PBEsol gives kesterite SnCu2MgSe4 an elastic constant C44 of 29.62 GPa, a Poisson's ratio (Hill average) of 0.346, a longitudinal speed of sound in a polycrystal of 4.136 km/s, a transverse speed of sound in a polycrystal of 2.008 km/s and an elastic Debye temperature of 234.3 K.

AFQMC gives Al3GaC2O2 (Fmm2) a cohesive energy of 5.551 eV/atom.